Simulation summary

[PET-OMAD-S (machine-learned potential)] orthorhombic TaNbAl6 (Cmmm, no. 65): formation energy per atom = -0.37 eV/atom
[LDA] tetragonal Cs2InH5 (P4/mmm, no. 123): formation energy per atom = -0.22 eV/atom
[HSE06] hexagonal Nb2Mn3Pd (P63/mmc, no. 194): formation energy per atom = 0.80 eV/atom
[LAK] RhCo2Ni2Al5 (P4/mmm) (remark: doubtful: it includes the strain energy of another functional's geometry): formation energy per atom = -0.62 eV/atom
[HSE06] PtGe2SSe2 (P3m1) (remark: doubtful: it includes the strain energy of another functional's geometry): formation energy per atom = -0.06 eV/atom
[RPA@r2SCAN] orthorhombic TaV2C2 (Immm, no. 71): formation energy per atom = -0.58 eV/atom
[GAM] Cd6Hg2Se5Te3 (P3m1): formation energy per atom = -0.36 eV/atom
[rSCAN] tetragonal ScSe4 (P4/mcc, no. 124) (remark: doubtful: it includes the strain energy of another functional's geometry): formation energy per atom = -0.85 eV/atom
[PBEsol] tetragonal Fe4PtAl5 (P4/mmm, no. 123): formation energy per atom = -0.50 eV/atom
[PET-OMAD-S (machine-learned potential)] orthorhombic Ga6AlAsSb6 (Imm2, no. 44): formation energy per atom = -0.15 eV/atom
[PBEsol] RbNaZn3O4 (Cm): formation energy per atom = -1.44 eV/atom
[PBEsol] LuCoAl2 (Cmcm): formation energy per atom = -0.55 eV/atom